| crystal | symmetry | system | functional | remark | result |
|---|---|---|---|---|---|
| prereactive complex in the gas-phase abstraction reaction of H atoms with MoO2F2 forming MoO2F and HF | - | doublet | ωB97X-D3(BJ) | - | entropy at 298 K and 1 bar relative to the separated reactants -58.8 J/(mol K); total Hirshfeld charge on the first reactant's atoms -0.03 e; net spin population on the first reactant's atoms 0.04 |
| RuAl (ruthenium aluminide) | Pm-3m | randomly located aluminum vacancy defects (V_Al), 6.1 per 100 lattice sites, or 12% of the Al sites, atoms at rest, averaged over directions | r2SCAN + Kubo-Greenwood on PBEsol geometries | not checked against measurements; run without spin, though such a defect may be magnetic | residual resistivity 41.5 μΩ cm; residual resistivity per defect concentration 6.8 μΩ cm per % of sites |
| isolated Ru adatom at the A step of stepped Pt(111) (square microfacet) | - | - | transition-state theory on PBEsol | the same calculation in r2SCAN+rVV10 missed its lab check on barriers; the adatom is metastable, as it's lower once it enters or rearranges the surface; the prefactor is assumed, and may be tenfold off | rate per path of descending the step by exchange (25 °C) 1.2e+10 s⁻¹; rate per path of descending the step by exchange (100 °C) 3.6e+10 s⁻¹; rate per path of descending the step by exchange (250 °C) 1.3e+11 s⁻¹ |
| an isolated pair of neutral Ti and Au atoms | - | lowest electronic state found | scalar-relativistic r2SCAN | - | highest occupied orbital energy (0.7 Å apart) -4.00 eV; highest occupied orbital energy (0.8 Å apart) -3.33 eV; highest occupied orbital energy (0.9 Å apart) -3.17 eV; highest occupied orbital energy (1 Å apart) -3.48 eV; highest occupied orbital energy (1.1 Å apart) -4.00 eV; highest occupied orbital energy (1.2 Å apart) -3.89 eV |
| C at the S site of monolayer SnS in its puckered, phosphorene-type phase (free-standing) | - | - | rev-vdW-DF2 | a further charge may be stable | most stable charge with Fermi level in mid gap 0.00 e |
| a vacancy of Pt in free-standing monolayer 1T-PtS2 | - | - | DFT-HSE06 | a hybrid suits the metal reservoir poorly; not checked against measurements | formation energy when neutral (from fcc Pt) 4.44 eV; formation energy when neutral (Pt-rich) 4.44 eV; formation energy when neutral (S-rich) 3.01 eV |
| amorphous HfO2 with 6.7 OH per nm² | - | reaction O-H* + Ru(EtCp)2 → O-Ru(EtCp)* + EtCpH (Ru(EtCp)2 = bis(ethylcyclopentadienyl)ruthenium) at a full inhibitor layer of 3-hexyne (bound by hexyne + H* → C6H11*; 2.5 per nm²), less one molecule per cell,, 1.19 nm² cell | HSE06-D3(BJ)//r2SCAN+rVV10 | not checked against measurements; one patch of a glass that a learned potential made | reaction energy (from the separated reactants to the adsorbed products) 1.55 eV; reaction energy (from the separated reactants to the separated products) 1.95 eV |
| hydrogen-terminated silicon (100)-(2×1) with one hydrogen atom at each end of every dimer | - | band of the umbrella of CH3 bonded to Si (3 modes per cell) at the reacting site after the step Si-H* + SiMe3Cl → Si-SiMe3* + HCl, 1.2 nm² cell | r2SCAN+rVV10 | not checked against measurements; this method's intensities are noisy on Si and Ge, and weak ones by twofold or more; the product may have lower forms | infrared intensity (per cell, field normal to the surface) 4.1 km/mol |